Calculated properties

The etch step (*Si)3Si(OH) + HF(g) → (*Si)2SiF(OH) + *SiH (HF breaking the Si-Si back bond) on H-Si(111) surface with each top Si atom singly terminated (simulation cell of 1.15 nm²) was studied in HSE06-D3(BJ)//r²SCAN+rVV10 (remark: not checked against measurements), where its pre-reaction adsorption energy (negative = favorable) equals -0.43 eV and its product energy minus the sum of the isolated reactant energies equals -0.35 eV.